Computed values

fourth intermediate in the aqueous cleavage of the Si-O bond of Si(NH2)3-OSiH3 (a cluster model of silicon oxynitride) by H2PO4⁻, 3 further explicit waters, etchant at 1 mol/L, associative path; at this point: adduct by B3LYP-D4/C-PCM => Si–O distance to the leaving group 1.739 angstrom
hydroxylated wurtzite ZnO(0001) (5.6 nm⁻² bridging OH), etch step *Zn + *OH + HF(g) + NH3(g) → *Zn-F + H2O(g) + NH3(g) (HF turning OH into H2O, with NH3 as the proton's relay), cell area 1.08 nm² by r²SCAN+rVV10 (remark: the polar slab has an unscreened field; the saddle covers only a later part of the step) => Zn-F distance at the transition state (a bond that the reaction forms) 1.94 Å, N-H distance at the transition state (a bond that the reaction forms) 1.04 Å, O-H distance at the transition state (a bond that the reaction forms) 1.24 Å, scissile F–H bond length in the transition structure 1.69 angstrom, scissile N–H bond length in the transition structure 1.25 angstrom, O-Zn distance at the transition state (a bond that the reaction breaks, shortest of 3) 2.00 Å
α-cristobalite SiO2(101) with 4.9 single silanols per nm², intact adsorbed Ga(tBu)3, coverage 0.61 per nm² by r²SCAN on r²SCAN+rVV10 geometries => change in vacuum level on adsorption (after minus before) 0.06 eV
conversion of adsorbed CH3CH2I to adsorbed CH2CH2I plus adsorbed hydrogen on Ir(111) covered beforehand by 1.9 hfac per nm², 1.61 nm² cell, hfac: hexafluoroacetylacetonate by harmonic transition-state theory on rev-vdW-DF2 (remark: this method missed its lab check on clean surfaces' barriers) => 200 °C forward rate constant, log10(k/s⁻¹) 5.0, 300 °C forward rate constant, log10(k/s⁻¹) 6.3, 400 °C forward rate constant, log10(k/s⁻¹) 7.1, base-10 logarithm of the per-site reverse rate constant in s⁻¹ at 300 °C and unit coverages 6.3
zinc-blende indium phosphide, interstitial gold, 1E20 defects/cc, defect charge +1, free-carrier scattering off by r²SCAN + T-matrix and Boltzmann transport (remark: this method missed its lab check on dopants that give free carriers; the defect's scattering is probably a little low) => phonon thermal conductivity at room temperature with mean free paths limited to 20 nm by boundary scattering 3.15 W m⁻¹ K⁻¹, phonon thermal conductivity at room temperature with mean free paths limited to 100 nm by boundary scattering 5.72 W m⁻¹ K⁻¹, phonon thermal conductivity at room temperature with mean free paths limited to 1000 nm by boundary scattering 8.97 W m⁻¹ K⁻¹
HF adsorbed on F-precovered Ru(0001) with 11.8 F atoms per nm², supercell area of 1.02 nm² by rev-vdW-DF2 (remark: an adsorbed state may be short-lived) => nearest surface Ru distance from adsorbate F 2.11 angstrom, intra-adsorbate F–H bond length 1.07 angstrom
single La interstitial in bond-switching amorphous SiO2 of ordinary density, charge state +1, averaged over cells by r²SCAN (remark: not checked against measurements; the glass is a bond-switching model; a lower path may be missing) => activation barrier for moving 10 Å from the ground-state site 2.50 eV
monoclinic zirconia, defect pair of oxygen-site chlorine and interstitial hydrogen, charge +1, spin 1/2, on the O site with 3 Zr at a mean 2.09 Å, about C1 symmetry, nucleus: Zr with 7 O at 2.05 to 2.29 Å, 3.17 Å from the atom with the most spin by DD-PBE0 on HSE06 geometries (remark: hardly checked against measurements for such a metal; this charge is never the stable one; the orbital term is left out, and may be large; the isotropic part lacks core polarization) => axial hyperfine parameter b of ⁹¹Zr (defined by A∥ = a + 2b) -5.06 MHz
sinoite (disilicon dinitride oxide), defect pair of silicon-site boron and a nitrogen-on-oxygen antisite, charge -1, spin 1/2, about C1 symmetry, nucleus: N with 1 B at 1.51 Å and 1 Si at 1.69 Å, part of the defect and with the most spin by r²SCAN on HSE06 geometries => CQ(¹⁴N) 5.15 MHz, local spin population from Voronoi analysis 0.814 electrons
amorphous 2:3:1 indium-gallium-zinc oxide, In atom (bonded to 6 O; 3.63 Å from the defect) at an O vacancy (charge +2; the missing O was bonded to 2 In and 1 Ga; nearest metals In at 2.1 Å, In at 2.4 Å, Ga at 2.8 Å, Ga at 3.1 Å and Zn at 3.3 Å) by LAK on r²SCAN geometries (remark: such values missed their lab check, which had only other elements; a learned potential made the glass; includes a lasting rearrangement of the glass) => ¹¹⁵In quadrupole coupling C_Q (eQV_zz/h) 314 MHz
clean Si(111)-2×2 with adatoms, reaction Si3H8(g) → SiH(SiH3)2* + H* (dissociative adsorption; SiH(SiH3)2 goes to the Si adatom and H to the Si rest atom) at an adatom and the nearest rest atom (bare Si and bare Si), 1.54 nm² cell by transition-state theory on r²SCAN+rVV10 (remark: this method missed its lab check on barriers) => log10 of the reaction rate per free site (s⁻¹) from the gas phase at 1 Torr and 400 °C 0.1, log10 of the reaction rate per free site (s⁻¹) from the gas phase at 1 Torr and 600 °C 0.5, log10 of the reaction rate per free site (s⁻¹) from the gas phase at 1 Torr and 800 °C 0.7, log10 of the reaction rate per free site (s⁻¹) from the gas phase at 1 Torr and 1000 °C 0.9, log10 surface reaction rate constant (s⁻¹, from the adsorbed state, 400 °C) 8.0, log10 surface reaction rate constant (s⁻¹, from the adsorbed state, 600 °C) 8.9
a-InZnO (In:Zn = 2:1), In atom (neighbours O at 2.05, 2.05, 2.13, 2.13 and 2.48 Å; nearest metal Zn at 3.21 Å; 3.12 Å from the defect) at interstitial H (charge +1; as a hydroxyl; nearest metals Zn at 2.3 Å, Zn at 2.4 Å, In at 2.7 Å, Zn at 2.9 Å and In at 2.9 Å) by HSE06 ΔSCF on r²SCAN geometries (remark: not checked against measurements; a learned potential made the glass; without the cell's charged background, about 0.2 eV higher per unit of positive charge) => EB(In 3d) − ⟨EB(In 3d, defect-free film)⟩ 0.09 eV
an extra H atom in amorphous Ta4N, in one cell, at the highest saddle of the easiest endless path, with nearby atoms Ta 1.89, Ta 1.90, Ta 1.92 Å away, without zero-point energy by PBEsol on rescaled r²SCAN geometries (remark: not checked against measurements; for H in metallic glasses such barriers are mostly above the measured ones; a learned potential made the glass) => Ea for permeation from H2(g) per atom 0.00 eV, activation energy for diffusion 0.59 eV
(0001) face of beta-Si3N4 carrying 6.0 NH2 sites and 6.0 NH sites per nm², band of the less bonded N-H stretch of hydrogen-bonded NH2 bonded to Hf and Si (one mode per cell) at the reacting site after the step N-HfCl3* + NH3 → N-HfCl2(NH2)* + HCl (earlier: HfCl4 binds at N-H and loses Cl as HCl), 1.5 nm² surface cell by rev-vdW-DF2 (remark: not checked against measurements; the product may have lower forms) => absolute IR intensity A per cell (E-field perpendicular to the surface) 10 km/mol
luzonite Ga3AlAs4 (space group P-43m), Fe on Ga's site, an ordered alloy by DD-RSH-CAM => shortest Fe–As bond length, q = 0 2.47 angstrom, displacement of Fe from the lattice site in charge state 0 0.01 angstrom, shortest Fe–As bond length, q = -1 2.50 angstrom, displacement of Fe from the lattice site in charge state -1 0.00 angstrom
adsorbed In_4 cluster on the clean (001) surface of C54-type TiSi2, lowest-energy structure found, unreacted with the surface by r²SCAN+rVV10 (remark: this method missed its lab check; rests on an intact structure that is metastable against reacting with the surface; the thin slab distorts; the surface is metastable, as it has a lower form) => energy gain per atom on clustering of isolated adatoms (positive if clustering is favorable) 0.25 eV, detachment energy of one atom to an isolated adatom 0.39 eV, binding energy relative to separate adsorbed clusters of 2 and 2 atoms (positive if bound) 0.00 eV